r2SCAN meta-GGA gives a Se substitutional on Sb in NaHgPbSb [F4̄3m] (1 out of 8) a unit cell dimension a of 7.674 Å, a mean distance between the dopant and its 8 nearest neighbours of 3.203 Å and a lattice volume change on a per-atom basis of -0.848 %.

EV93 gives BaZnGe₃(100) surface [I4mm] (9.4 Å thick layer) an electron work function of 3.10 eV.

HSE06 hybrid DFT gives Sc₂ZrCoCu₂Al₃(010) surface [Amm2] (11.3 Å thick layer) (remark: doubtful: it includes the strain energy of another functional's geometry) a specific surface energy of 1.51 J/m².

DFT (PBEsol) predicts that the neutral Ga vacancy (site 2 of 5) in Ga₅Al₃As₆Sb₂ [Pm] (32-atom host supercell, chemical potentials taken from the elemental phases) has an E_f of 2.74 eV.

SevenNet-l3i5 (machine-learned potential) predicts that InAl2P2As [I-4m2] has an E_form of -0.46 eV atom⁻¹.

r2SCAN meta-GGA predicts that Th2Tl2Au2SeS5 [Amm2] (remark: doubtful: it includes the strain energy of another functional's geometry) has an excess enthalpy over a mechanical mixture of Cmcm ThTlAuSe₃ and Cmcm ThTlAuS₃ of 1.042 meV atom⁻¹.

WC gives Pd6MgIn [Cmmm] an electronic density of states near the Fermi level (within about 0.4 eV) of 0.773 states/eV per atom.

HSE06 hybrid DFT gives a nanosheet of SnAsTe₃ [R3m] (3 ML) an electron work function of 5.03 eV.

PET-OMAD-S (machine-learned potential) gives Mg₂AgInSe₄ [Cm] a compression modulus of 45 GPa.

r2SCAN+SOC predicts that a neutral B interstitial in La2RuSi [R3m] (28-atom cell, from the pure elements) (remark: doubtful: it includes the strain energy of another functional's geometry) has an E_f of 0.77 eV.

r2SCAN meta-GGA predicts that Bi substituting for Sb in USb [Pm-3m] (1 in 16) has a substitutional energy of 0.61 eV.

HISS predicts that Ti₃In₂(101̄1) surface [R3̄m] (3.9 Å thick layer) has an electronic density of states near the Fermi level (within about 0.2 eV) of 0.256 states/eV per atom, a spin polarization near the Fermi level of -4.97 % and a largest single-site spin moment (m_max) of 1.434 μ_B.

DFT-LDA predicts that SnSi₈C(112̄0) surface [R3m] (5.6 Å thick layer) has an electron work function of 4.72 eV.

HSE06+D3(BJ) gives a Cl substitutional on O (2-fold site) in ZnP₂O₄H₄ [Pmma] (1 out of 16) a substitutional energy of 4.45 eV.

PET-MAD-S 1.6 (machine-learned potential) predicts that V₁₀Mo(100) surface [C2/m] (10.6 Å thick layer) has a specific surface energy of 2.92 J/m².

HISS gives LiCrGe₂O₆(001) surface [C2/c] (10.2 Å thick layer) a theoretical energy band gap of 3.88 eV.

MS2 predicts that ordered Sn₀.₂₅Si₀.₇₅O₂ [P3m1] has an E_form of -2.45 eV atom⁻¹.

SOGGA predicts that the neutral Cd vacancy (site 1 of 4) in Cd₄Zn₃SeTe₆ [R3m] (42 atoms/cell) has a theoretical widest gap in the density of states around EF of 0.286 eV and a theoretical occupied-unoccupied gap of 0.000 eV.

DFT-LDA predicts that Mg₂Pd₃Zn [P4/mmm] (remark: doubtful: it includes the strain energy of another functional's geometry) has an E_form of -0.69 eV atom⁻¹.

SevenNet-0+D3(BJ) (machine-learned potential) predicts that a Sr substitutional on La (site 3 of 4) in lanthanum diphosphide (LaP₂) [Cc] (1 out of 8) has a substitutional energy of 1.10 eV.

TM gives Cr₄SnSe₈ [F4̄3m] an electronic density of states near the Fermi level (within about 0.4 eV) of 0.295 states/eV per atom, a spin polarization near the Fermi level of 74.52 % and a largest single-site spin moment (m_max) of 2.933 μ_B.

HSEsol predicts that a Cu substitutional on Pd (site 1 of 3) in Pd₃Ni₅Ge₄ [Pm] (1 out of 6) has an electronic density of states near the Fermi level (within about 0.4 eV) of 0.309 states/eV per atom.

HSE06 hybrid DFT gives a Cd substitutional on Ca (site 3 of 3) in 5H-CaAlSi [P6̄m2] (1 out of 15) an electronic density of states near the Fermi level (within about 0.4 eV) of 0.246 states/eV per atom.

r2SCAN+rVV10 predicts that O substituting for N in r-BN [R3m] (1 in 32) has a unit cell dimension a of 2.501 Å, a c lattice constant of 9.628 Å, a mean distance between the dopant and its 3 nearest neighbours of 1.492 Å and a lattice volume change on a per-atom basis of -1.323 %.